When the reaction APTES → C9H22NO3Si* + H* (by N-H scission, opening one of the surface's Si-O bonds; APTES = (3-aminopropyl)triethoxysilane) on amorphous SiO₂ with 4.1 OH/nm² (1.45 nm² surface unit cell, gas-phase pressure of 10 Pa) is calculated with transition-state theory on rev-vdW-DF2//r2SCAN+rVV10 (remark: this method missed its lab check on sticking probabilities; a lower path may exist; one patch of a glass that a learned potential made; the slab has a lower form; with estimated vibrations), the log10 of the rate constant from the adsorbed state in s⁻¹ at 250 °C is 0.7.

We ran transition-state theory on ωB97M-V//r2SCAN+rVV10 on the reaction O-[C5H13O2Si]* + HfCp2Me2 → O-Hf(C5H5)2Me* + [C5H13O2Si]Me* (HfCp2Me2 = bis(cyclopentadienyl)dimethylhafnium) at a full inhibitor layer of trimethoxy(propyl)silane (bound by Si(nPr)(OMe)3 + H* → SiC5H13O2* + CH4O; 2.5 per nm²), less one molecule per cell, on amorphous HfO₂ with 6.7 OH/nm² (1.19 nm² surface unit cell, gas-phase pressure of 10 Pa) (remark: not checked against measurements; an unconfirmed saddle; one patch of a glass that a learned potential made; with estimated vibrations) and found that its log10 of the rate constant from the adsorbed state in s⁻¹ at 250 °C is -9.0.